First-principles data

Formula, Symmetry, System, Functional, Remark, Result
(100) marcasite-type CuSe2 surface, -, slab thickness = 10.0 Å, PBE, doubtful: it includes the strain energy of another functional's geometry, specific surface energy 0.35 J/m^2
antifluorite Na2O, -, "neutral point defect V_O, supercell of 48 atoms", PBE, -, calculated largest energy gap near the Fermi level 1.160 eV; calculated E_LUMO − E_HOMO 1.042 eV
zinc-blende InP, -, "neutral point defect O_i, In-rich limit, 32-atom supercell", PBEsol, -, defect formation enthalpy ΔHf -1.28 eV
Si5GeN8, R-3m, -, TPSS, doubtful: it includes the strain energy of another functional's geometry, enthalpy of mixing ΔH_mix from the Fd-3m end members Si3N4 and Ge3N4 40.90 meV per atom
B2NP, "P3m1, #156", -, HSE06, -, calculated smallest direct gap 1.810 eV
VTiC2, "P4/mmm, #123", -, r2SCAN, without LO-TO splitting, highest Γ-point phonon frequency 682 cm^-1
InGaAs2, P3m1, "neutral In vacancy (site 1 of 3), 48-atom cell, from the pure elements", PBE, doubtful: it includes the strain energy of another functional's geometry, defect formation enthalpy ΔHf 2.28 eV
(010) TiZrHfN3 surface, "Imm2, #44", slab thickness = 4.4 Å, r2SCAN, doubtful: it includes the strain energy of another functional's geometry, specific surface energy 1.54 J/m^2